Calculated properties

crystal  symmetry  functional  remark  result
CsHg2MnCl8  P-1  r²SCAN+U+rVV10  -  volume 28 Å³/atom
orthorhombic Al3Ca2Ge  Pmm2  DFT (r2SCAN)  -  colour CIELAB (L*) 75; colour CIELAB (a*) -1; colour CIELAB (b*) 8; colour CIELAB (C*) 8
NiTcI6  P-31m  r²SCAN+U+rVV10  -  electron density of states mass 4.7 m_e; effective density of conduction states at 300 K 2.5e+20 per cm³; distance to the next conduction band of its spin 0.05 eV; hole mass 1.3 m_e; hole density of states mass 1.8 m_e; effective density of valence states at 300 K 6.3e+19 per cm³
HfCu2P2  P-3m1  DFT (r2SCAN)  -  states at the Fermi level per eV per atom of its element (Hf 5d) 0.21; states at the Fermi level per eV per atom of its element (Cu 3d) 0.043; states at the Fermi level per eV per atom of its element (P 3p) 0.083
orthorhombic GaPdY  Pnma  DFT (r2SCAN)  -  elastic constant (C44) 44.7 GPa; elastic constant (C55) 11.5 GPa; elastic constant (C66) 22.9 GPa
ScPd8Al2  Immm  DFT (r2SCAN)  -  interband ε2 (3 eV) 14; interband ε2 (5 eV) 5.8
tetragonal Cu4MgLa2Si3  P-4m2  DFT (r2SCAN)  -  mean Bader charge (La) 1.50 e; mean Bader charge (Mg) 1.49 e; mean Bader charge (Cu) -0.63 e; mean Bader charge (Si) -0.65 e
orthorhombic SnGa2Ir  Cmcm  DFT (r2SCAN)  metallic, and in good metals electrons carry most of the heat  bulk over shear modulus 2.69; longitudinal sound speed 4.23 km/s; transverse sound speed 2.11 km/s; mean sound speed 2.36 km/s; Debye temperature 270 K; minimum lattice thermal conductivity 0.69 W/(m K)